Computed values

Sc₂CS (space group P6₃/mmc, hexagonal) by r2SCAN => total magnetic moment per atom 0.00 μ_B/atom
Ca₂RuH₆ (space group Fm3̄m, cubic) by HSE06 => calculated bandgap energy 3.91 eV
MgBeSe₂(103) surface (space group I4̄2d, tetragonal) by r2SCAN+rVV10 => surface energy σ 0.78 J/m²
B3 MgTe by r2SCAN+rVV10 => bulk elastic modulus 39 GPa
B2 CaPd by r2SCAN => D_calc 5.65 g/cm3, energy above the lowest-energy combination of other phases 11 meV atom⁻¹, cohesive energy per atom 3.75 eV atom⁻¹, D(E_F) 0.325 per eV per atom
La₂SbO (space group P4/nmm, tetragonal) by the Boltzmann equation for a metal (on r2SCAN's electron-phonon coupling, with PBEsol's spin-orbit correction) => electronic mean free path ℓ at room temperature from r²SCAN, with any spin–orbit coupling correction included 5.2 nm, resistivity due to electron-phonon scattering at room temperature 46.86 μΩ cm, ρ(300 K) for 8 nm × 8 nm wire (r2SCAN, SOC-corrected where applicable) 44.3 μΩ cm, Drude relaxation time at room temperature (r2SCAN, with any spin-orbit correction) 10.1 fs, resistivity along the most resistive direction divided by that along the least resistive (r²SCAN, any spin-orbit correction included) 7.97, r2SCAN electron-phonon resistivity at room temperature in the lowest-resistivity direction, including any SOC correction 33.20 μΩ cm
GaAl₂P₃ (space group Imm2, orthorhombic) by HSE06 => calculated lowest direct bandgap 2.60 eV, calculated E_g (with SOC) 2.25 eV, D_calc 2.93 g/cm3, energy above the lowest-energy combination of other phases 3 meV atom⁻¹
AgBiW₂O₈ (space group C2/m, monoclinic) by r2SCANh => calculated bandgap energy 3.76 eV
HfIrAl5 (space group P4/mmm), (112) surface by r2SCAN => work function Φ 4.64 eV
Fe₁₄GaGe (space group Cmmm, orthorhombic) by r2SCAN => total magnetic moment per atom 2.27 μ_B/atom
Y₁₂Cu₅Sn (space group Immm, orthorhombic) by r2SCAN, with independent particles => k_film(193 nm) 1.50, optical constant n of the film at a wavelength of 193 nm 1.09, absorber thickness for OD = 3 at λ = 193 nm 75 nm
Pt₅HgP (space group P4/mmm, tetragonal) by r2SCAN => spectral bandwidth of optical hyperbolicity 0.00 eV, C* 6, CIELAB lightness 83, CIELAB red–green component -3, b* (yellowness/blueness) 5, lowest of the three principal plasma energies 4.02 eV